First-principles data

With r²SCAN+rVV10, we obtain for tetragonal Tl3Hg4Pd2Pr [I-4m2] a volume of 23.9 Å³/atom.
Calculations on half-Heusler MgPdSb with DFT (r2SCAN) yield a density of 6.72 g/cm³, a cohesive energy of 3.45 eV/atom and a states at Fermi level of 0.40 per eV per atom.
Calculations on tetragonal lutetium copper silicide (LuCu<sub>2</sub>Si<sub>2</sub>) [No. 139] with DFT-PBEsol yield a phonon-limited resistivity at 300 K along the best direction of 9.24 μΩ cm, a ratio of the highest to the lowest resistivity by direction of 1.09 and a resistivity at 300 K of a square wire 8 nm wide of 30.8 μΩ cm.
With DFT (r2SCAN), we obtain for Al15AsO24 [R3] (remark: without LO-TO splitting) a highest zone-center phonon of 799 cm-1.
With DFT (r2SCAN), we obtain for tetragonal calcium copper germanide (CaCu<sub>2</sub>Ge<sub>2</sub>) [No. 139] a density of 6.02 g/cm³, a cohesive energy of 3.94 eV/atom and a states at Fermi level of 0.30 per eV per atom.
Calculations on rhombohedral lead uranate (PbUO<sub>4</sub>) [No. 166] with r²SCAN, of the electrons alone, at long wavelengths yield a birefringence of 0.020 and a refractive index of 2.675.
With hybrid DFT (HSE06), we obtain for ferrielectric copper indium thiophosphate a calculated band gap of 2.68 eV.
Calculations on ThCo2H6 [P6/mmm] with DFT (r2SCAN) yield a largest atomic moment of 0.75 μB and a size of the spin polarisation at Fermi level of 0.0 %.
Calculations on orthorhombic palladium diarsenide (PdAs<sub>2</sub>) [No. 58] with DFT (r2SCAN) yield a formation energy of -0.32 eV/atom.
With DD-RSH-CAM with spin-orbit coupling, we obtain for CdZnAs4 [F222] a calculated band gap of 1.12 eV.
Calculations on LiCuSn [P63/mmc] with phonons alone in r²SCAN, at 300 K yield a mean free path of electrons at 300 K in r2SCAN of 9.3 nm.
With DFT-PBEsol, we obtain for tetragonal intermetallic SrLa<sub>3</sub>Cd<sub>2</sub> [No. 123] a volume of 31.5 Å³/atom.
Calculations on trigonal lutetium nickel iridium boride (LuNiIrB) [No. 153] with DFT-PBE yield a calculated band gap of 0.00 eV.
Calculations on orthorhombic BaBr<sub>8</sub>Ca<sub>7</sub>F<sub>8</sub> [No. 35] with DD-r²SCANH with spin-orbit coupling yield a calculated band gap of 7.75 eV.
Calculations on monoclinic As<sub>2</sub>KO<sub>7</sub>Y [No. 5] with r²SCAN+rVV10 yield a magnetic moment of 0.00 μB/atom.
With DFT (r2SCAN), we obtain for MoPN [Cmc21] a volume of 11.5 Å³/atom.